Simulation summary

triclinic Zn₃CdAl₄As₄O₄ (#1) / BLYP / calculated energy band gap: 0.55 eV